{"formula": "the transition state of the gas-phase protolysis TiCpCl3 + N2H4 → Ti(NH2NH)CpCl2 + HCl", "case": "singlet path, step 1 of 2", "xc": "ωB97X-D3(BJ)", "Ti-Cl distance (bond that the reaction breaks) [Å]": 3.69, "Ti-Cl Mayer bond order (bond that the reaction breaks)": 0.08, "H-N distance (bond that the reaction breaks) [Å]": 1.06, "H-N Mayer bond order (bond that the reaction breaks)": 0.81, "Ti-N distance (bond that the reaction forms) [Å]": 2.09, "Ti-N Mayer bond order (bond that the reaction forms)": 1.21}
{"formula": "bare Si(100)-p(2×2) with buckled dimers", "case": "reaction SiH3(NiPr2) → SiH3* + NiPr2* (dissociative adsorption), 1.18 nm² cell", "xc": "transition-state theory on rev-vdW-DF2//r2SCAN+rVV10", "remark": "r2SCAN+rVV10 missed its lab check on barriers; the path was followed in a higher electronic state", "log10 of the rate constant of crossing the barrier in s⁻¹ (from the adsorbed state, 100 °C)": 8.5, "log10 of the rate constant of crossing the barrier in s⁻¹ (from the adsorbed state, 200 °C)": 9.3, "log10 of the rate constant of crossing the barrier in s⁻¹ (from the adsorbed state, 300 °C)": 9.8, "log10 of the rate constant of crossing the barrier in s⁻¹ (from the adsorbed state, 400 °C)": 10.2}
{"formula": "Br2 adsorbate on a bare m-HfO2(-111) slab", "case": "coverage 0.76 per nm², intact", "xc": "r2SCAN+rVV10", "remark": "at best metastable, as a reacted form is lower in r2SCAN+rVV10", "net Bader charge on the adsorbate [e]": -0.08, "vacuum level shift on adsorption [eV]": -0.16}
{"formula": "WO3 in the amorphous state", "case": "reaction W-O + HBr → W-Br + H-O of one molecule with one W-O bond, at one 1.7 Å bond picked for a low transition state, with the attacked W bonded to 5 O, and the leaving O to 1 W, before the molecule comes", "xc": "r2SCAN+rVV10", "remark": "a learned potential made the glass; its cells are open ones, with large voids", "Bader charge of the attacked W [e]": 2.98, "Bader charge of the leaving O [e]": -0.80}
{"formula": "OH/ZrN(100) adsorption system with a bare substrate", "case": "coverage 0.73 per nm², intact", "xc": "r2SCAN+rVV10", "remark": "the program warned about an electronic state", "shortest bond from adsorbate O to surface Zr [Å]": 1.99, "largest change in O-H bond length on adsorption [Å]": -0.018}
{"formula": "amorphous In-Zn oxide (In:Zn = 5:1)", "case": "O atom (bonded to 3 In and 1 Zn; 2.90 Å from the defect) at an O vacancy holding one H (charge +1; as H on metal; the missing O was bonded to 4 In; nearest metals In at 2.0 Å, In at 2.3 Å, In at 2.5 Å, In at 2.9 Å and Zn at 3.4 Å)", "xc": "r2SCAN", "remark": "not checked against measurements; a learned potential made the glass; without the cell's charged background, about 0.2 eV higher per unit of positive charge; with the core hole its sign may differ", "initial-state O 1s binding-energy shift (relative to its element's mean in the defect-free film) [eV]": 0.04, "initial-state O 1s binding-energy shift (relative to the same atom without the defect) [eV]": 0.16}
{"formula": "a bilayer of boron phosphide on MoSSe (S-Mo-Se from the bottom) in AbA Ac stacking", "case": "sites lettered from the bottom, anions in capitals, strained to a common lattice", "xc": "optB86b-vdW", "remark": "not checked against measurements", "electrostatic potential step (vacuum above minus below) [mV]": 868.2}
{"formula": "clean Ta(110)", "case": "ordered monolayer of the carboxylic acid C12H22O2 (R-COOH → RCOO* + ½ H2, R = undec-10-enyl), 3.72 molecules per nm², 2 per cell", "xc": "r2SCAN+rVV10 on rev-vdW-DF2 geometries", "remark": "this kind of calculation missed its lab check; such changes were mostly too negative; a carboxylate has bent over, and binds through its carbon too", "change in work function on coating [eV]": -1.28}
{"formula": "additional Cl atom in a-Ta50N32O18", "case": "in one cell, at the highest saddle of the easiest endless path, with nearby atoms Ta 2.30, Ta 2.33, Ta 2.45, N 2.48, N 2.62, Ta 2.65, Ta 2.90 Å away", "xc": "r2SCAN", "remark": "a learned potential made the glass", "Bader charge of Cl [e]": -0.80, "rough partial volume of Cl [Å³]": 29.5, "largest displacement of a host atom (one of N) [Å]": 1.92}
{"formula": "a-GaZnO (Ga:Zn = 2:1)", "case": "Ga atom (bonded to 4 O at 1.81 to 1.91 Å) (the higher in coupling of 2 such), defect-free, quenched sample 7", "xc": "r2SCAN", "remark": "such values missed their lab check; a learned potential made the glass", "quadrupole coupling C_Q of ⁷¹Ga [MHz]": 15.2, "field-gradient asymmetry η": 0.81}
{"formula": "zinc and hafnium co-doped Al0.75Sc0.25N, hexagonal BN-like polymorph with planarity enforced, 4.17% and 4.17% of cation sites respectively", "case": "stress-free, one quasi-random Al32Sc12Hf2Zn2N48 cell", "xc": "r2SCAN+rVV10", "volume per cation site [Å³]": 21.73, "c/a ratio": 1.256}
{"formula": "W(NtBu)2(NMe2)2 adsorbed on hydroxylated β-Ga2O3(010), with 5.8 terminal OH and 5.8 bridging OH per nm²", "case": "coverage 0.49 per nm², intact", "xc": "r2SCAN+rVV10", "remark": "at best metastable, as a reacted form is lower in r2SCAN+rVV10", "net Bader charge on the adsorbate [e]": 0.12, "vacuum level shift on adsorption [eV]": -0.40}
{"formula": "monoclinic zirconia", "case": "Al_Zr-N_O associate, charge +3, spin 1/2, on the O site with 3 Zr at a mean 2.09 Å, about C1 symmetry, nucleus: Zr with 6 O at 2.01 to 2.28 Å and 1 N at 2.86 Å, 2.86 Å from the atom with the most spin", "xc": "r2SCAN on HSE06 geometries", "remark": "the isotropic part is numerically unsure by about 3 MHz; the isotropic part lacks core polarization; in a test radical the isotropic part was over 25% off the all-electron value", "isotropic ⁹¹Zr hyperfine coupling a [MHz]": 3.74}
{"formula": "the gas-phase ligand exchange SiBr4 + Al(C2H5)3 → SiBr3CH2CH3 + Al(C2H5)2Br", "xc": "transition-state theory with Eckart tunneling on r2SCAN-D4//ωB97X-D3(BJ)", "remark": "not checked against measurements", "log10 of the rate constant in cm³ molecule⁻¹ s⁻¹ (100 °C, high-pressure limit)": -26.9, "log10 of the rate constant in cm³ molecule⁻¹ s⁻¹ (200 °C, high-pressure limit)": -24.6, "log10 of the rate constant in cm³ molecule⁻¹ s⁻¹ (300 °C, high-pressure limit)": -23.0, "log10 of the rate constant in cm³ molecule⁻¹ s⁻¹ (400 °C, high-pressure limit)": -21.9}
{"formula": "a-InZnO (In:Zn = 1:5)", "case": "Zn atom (bonded to 4 O; 3.43 Å from the defect) at an O vacancy holding one H (charge +1; as H on metal; the missing O was bonded to 1 In and 3 Zn; nearest metals In at 2.0 Å, Zn at 2.1 Å, Zn at 2.3 Å, Zn at 3.1 Å and Zn at 3.2 Å)", "xc": "LAK on r2SCAN geometries", "remark": "such values missed their lab check; a learned potential made the glass", "quadrupole coupling C_Q of ⁶⁷Zn [MHz]": -7.1}
{"formula": "interfacial Ga in Mo(110)/bcc Ta(110) matched in a coincidence cell", "case": "one solute atom per 0.63 nm², matched at 9:8 surface cells, rotated by 19.5°, Ta strained by 1.1% and 1.1%", "xc": "RPBE", "remark": "not checked against measurements; an idealized interface, with no sites tried inside the Ta; an atom of the conductor has entered the other material", "segregation energy from a substitutional site in bulk Mo (negative if bound) (most stable site) [eV]": -0.36}
{"formula": "additional F atom in a-W4N", "case": "mean over cells, without zero-point energy", "xc": "r2SCAN", "remark": "not checked against measurements; a most stable site has a host atom moved to another place, and a lower one may have been missed; the glass itself settled at a site, which makes this unsure; a cell of the glass isn't fully settled; a learned potential made the glass", "solution energy at the most stable site (per atom, from F2 gas) [eV]": -2.41}
{"formula": "GaAs (space group F-43m) doped with Ca to 1.4×10²¹ cm⁻³ (6.25% substitution of Ga)", "case": "periodic array of neutral dopants, at the undoped r2SCAN lattice, no spin-orbit coupling", "xc": "r2SCAN", "remark": "not checked against measurements", "Fermi level below the valence band edge (undoped host with as many holes in rigid bands) [eV]": 0.348, "density of states at the Fermi level (undoped host with as many holes in rigid bands) [per eV per cm³]": 6.4e+21}
{"formula": "the gas-phase abstraction InCl3 + GeH3 → InCl2 + GeH3Cl", "xc": "PW6B95-D3(BJ)//ωB97X-D3(BJ)", "reaction enthalpy at 298 K [kJ/mol]": -58.7}
{"formula": "H out-diffusion at Si-terminated ZrSi2(021)", "case": "axes c < a < b, the most weakly bound atom of an adsorbed layer of 9.8 H atoms/nm² (6 per cell), with the others left on the surface, from its most stable site 2.58 to 5.16 Å deep to that up to 2.58 Å deep, no tunneling", "xc": "RPBE + harmonic transition-state theory on rescaled rev-vdW-DF2 geometries and vibrations", "remark": "not checked against measurements", "log10 of the rate constant in s⁻¹ (200 °C)": 10.8, "log10 of the rate constant in s⁻¹ (300 °C)": 11.2, "log10 of the rate constant in s⁻¹ (400 °C)": 11.5}
{"formula": "NH2-terminated α-cristobalite SiO2(101) (4.9 NH2/nm²)", "case": "adsorbed product of the step N-H* + AlCl3 → N-AlCl2* + HCl, coverage 0.61 per nm²", "xc": "r2SCAN on r2SCAN+rVV10 geometries", "remark": "one of several forms of this termination; the surface is metastable, as it has a lower form; the product may have lower forms", "shift of the vacuum level by the adsorbate (relative to the adsorbate-free surface) [eV]": 1.10}
{"formula": "(V_N + H) near the interface of polar-oriented GaN with overlying SiO2", "case": "1.3 Å into the GaN from interface 1, the Ga face, (0001), of GaN against SiO2", "xc": "r2SCAN", "remark": "one site in one model; the passivant doesn't stay bonded at the defect; includes a wider rearrangement of the stack; its depth differs with its charge; the same calculation in HSE06 missed its lab check", "transition level above valence band of GaN (+4/+2) [eV]": 0.85}
{"formula": "β-Si3N4(10-10) with 4.5 NH2 and 4.5 NH per nm²", "case": "etch step (*N)Si(OH)3 + H2O(g) → *NH + Si(OH)4(g) (H2O breaking the last Si-N back bond; once the site has reacted with 2 H2O; the site also has a dative bond to *NH2), 1.32 nm² cell", "xc": "r2SCAN+rVV10", "highest occupied level of the slab (before the step, relative to vacuum) [eV]": -5.02, "lowest unoccupied level of the slab (before the step, relative to vacuum) [eV]": -0.95, "highest occupied level of the slab (after the step, with any gaseous product gone, relative to vacuum) [eV]": -4.82, "lowest unoccupied level of the slab (after the step, with any gaseous product gone, relative to vacuum) [eV]": -0.76}
{"formula": "an adlayer of CH3O on Rh(100)", "case": "1.16 nm² cell", "xc": "rev-vdW-DF2", "remark": "the surface itself rearranges; at best metastable in rev-vdW-DF2; a forced packing, past saturation", "work function (12.0 per nm²) [eV]": 3.91, "mean Bader charge per adsorbate (12.0 per nm²) [e]": -0.44}